We ran transition-state theory on r2SCAN+rVV10 on the etch step (*Si)2SiF2 + HF(g) + H2O(g) → (*Si)SiF3 + *SiH + H2O(g) (HF breaking the Si-Si back bond, with H2O as the proton's relay; once the site has reacted with 1 HF) on (2×1)-reconstructed Si(100) carrying one H on every dimer atom (surface area of 1.18 nm² per cell) (remark: this method missed its lab check on barriers) and found that its log10 of the rate constant of crossing the barrier in s⁻¹ (from the adsorbed state, 25 °C) is -7.9, its log10 of the rate constant of crossing the barrier in s⁻¹ (from the adsorbed state, 250 °C) is 0.1 and its log10 of the rate constant of crossing the barrier in s⁻¹ (from the adsorbed state, 600 °C) is 4.4. We ran r2SCAN meta-GGA on a Zn atom (bonded to 4 O; 2.49 Å from the defect) at interstitial H (charge -1; as a hydroxyl; nearest metals Zn at 2.5 Å, Zn at 2.6 Å, In at 2.7 Å, In at 2.8 Å and Zn at 2.9 Å) in non-crystalline In–Ga–Zn oxide with [In]:[Ga]:[Zn] = 1:1:4 (remark: such values missed their lab check; a learned potential made the glass; it may ionize in a larger cell; metals trap two of the electrons, and in HSE06 such forms are almost never as stable as charge +1) and found that its quadrupole coupling C_Q of ⁶⁷Zn is 15.2 MHz and its field-gradient asymmetry η is 0.16. When yttrium-doped wurtzite Al0.67Sc0.33N (8.33% of cation sites) ((0001) film, -2% epitaxial strain, one Al28Sc16Y4N48 SQS supercell) is calculated with DFT (PBEsol) (remark: not checked against measurements), the lattice constant a is 3.267 Å and the lattice constant c is 5.129 Å. We ran r2SCAN+rVV10 on Cd incorporated on the In sublattice (Cd_In) in indium arsenide (InAs) and found that its distance from the Cd atom to its nearest neighbour, As (charge -1) is 2.61 Å and its displacement of the Cd atom from the lattice site (charge -1) is 0.00 Å. We ran RPBE//rev-vdW-DF2 on the reaction Mo(N(CH3)2)4* → Mo(CH3NCH2)(N(CH3)2)3* + H* on Mo(110) precovered with 4.6 NH per nm² (in-plane cell area 1.75 nm²) and found that its energy of the transition state relative to the gas-phase reactant is 0.93 eV and its energy of the transition state less that on the clean surface, both relative to the gas is 1.19 eV. We ran HSE06 (relaxed in HSE06) on an interstitial N2 molecule in amorphous Ga-Zn oxide (Ga:Zn = 5:1) (at a site beside a void where it rests at charge 0 as an N2 molecule, with N bonded to no metal, and N bonded to Ga at 2.27 Å, Fermi level at the conduction band minimum, against N2 gas) (remark: a learned potential made the glass; not checked against measurements; without dispersion; one site in one model) and found that its formation energy (charge 0) is 1.24 eV. When an O atom (bonded to 2 In and 2 Ga; 3.34 Å from the defect) at an O vacancy (charge +2; the missing O was bonded to 1 In and 2 Ga; nearest metals Ga at 2.3 Å, Ga at 2.3 Å, Ga at 2.6 Å, Ga at 2.8 Å and In at 3.1 Å) in amorphous In-Ga mixed oxide with a molar In-to-Ga ratio of 1:1 is calculated with LAK on r2SCAN geometries (remark: such values missed their lab check; a learned potential made the glass), the quadrupole coupling C_Q of ¹⁷O is -2.84 MHz. When a vacancy of Al in θ-Al2O3 (C2/m) (charge 0, spin 3/2, on the Al site with 4 O at a mean 1.77 Å, about C2 symmetry, nucleus: O with 2 Al at 1.90 Å, with the most spin, mean of 2 alike) is calculated with HSE06 hybrid DFT (remark: the ground state is unsure), the net p spin on the atom (in its PAW sphere) is 0.714 electrons.